Calculated properties

Compound & System & Method & Remark & Result \\
\hline
cubic boron arsenide & C substituting for As, charge state -1, free-carrier scattering neglected, defect concentration 1 × 10²⁰ cm⁻³, T = 300 K, RTA & PBEsol (partly with r2SCAN force constants) + T-matrix and Boltzmann transport & the same calculation in r2SCAN missed its lab check on dopants that give free carriers; from a small supercell, whose images affect the defect strongly & frequency below which phonons contribute 50% of κ$_L$ 3.4 THz; phonon mean free path at 50% cumulative thermal conductivity 370 nm \\
the gas-phase ion-pair formation e⁻ + AlCpH → AlCp⁺ + H⁻ + e⁻ & - & r2SCAN-D4//ωB97X-D3(BJ) & not checked against measurements & thermochemical threshold at 0 K 8.05 eV \\
porous organosilicate glass (SiCOH) with a CH3:Si ratio of 2:3 (Si$_{27}$C$_{18}$O$_{45}$H$_{54}$ model) & reaction Si-O + HCl → Si-Cl + H-O of one molecule with one Si-O bond, scissile bond 1.63 Å, one site picked for low product energy, Si reaction center bound to 3 O and 1 C, departing O bound to 2 Si at 151° from the scissile bond & r2SCAN on r2SCAN+rVV10 geometries & the same calculation in r2SCAN+rVV10 missed its lab check on reaction energies; the glass is a bond-switching model & net reaction energy E$_{rxn}$ (reference: molecule in vacuum and empty glass matrix, negative values favorable) -0.07 eV \\
bare Ru(0001) & HfCl4 adsorbed on a full inhibitor layer of 1,3-dimethylimidazol-2-ylidene (bound by IMe → C5H7N2* + ½ H2; 3.8 per nm²), less one molecule per cell,, 1.57 nm² cell & rev-vdW-DF2//r2SCAN+rVV10 & not checked against measurements & adsorption energy for molecular (undissociated) adsorption, negative if favorable -1.00 eV \\